DFT results

r2SCAN meta-GGA gives F5 In4 Li1 in No. 87 a hole effective mass (harmonic mean over directions) of 1.154 mₑ.
r2SCAN meta-GGA predicts that Nb1 Ti1 Zn6 in No. 123 has an average volume per atom of 14.7 Å³/atom.
r2SCAN+D4 predicts that MgZn5O6 in P-3m1 (+1% uniaxial strain along [0001]) has an elastic strain energy of 0.791 meV atom⁻¹ and an axial stress under uniaxial loading (tensile positive) of 2.669 GPa.
AM05 predicts that Bi1 La1 Lu1 Sb1 in No. 8 has a near-Fermi-level density of states (DOS, window half-width ≈ 0.4 eV) of 0.191 states/eV per atom.
r2SCAN meta-GGA gives HAlO2 in R3m a lattice parameter a of 2.852 angstrom, a lattice parameter c of 13.31 angstrom, a mass density of 3.187 g/cm3 and an average nearest-neighbor distance of 1.355 angstrom. When HAlO2 (diaspore, Pnma) is measured, the density is 3.44 g/cm³ (298 K).
DFT (PBEsol) gives Cu1 Gd1 O1 Se1 in No. 129 (+2.25% uniaxial deformation along [100], cell otherwise fixed) a maximum site-projected spin moment of 6.831 μ_B, an elastic strain energy of 4.544 meV atom⁻¹ and an axial stress under uniaxial loading (tensile positive) of 3.945 GPa.
HSE06 hybrid DFT predicts that F6 I1 Na1 in No. 148 has a computed E_gap of 4.74 eV.
r2SCAN meta-GGA gives Al4 As3 B1 Sb2 in No. 8 an average Al-site bond length (4 nearest neighbors) of 2.520 angstrom.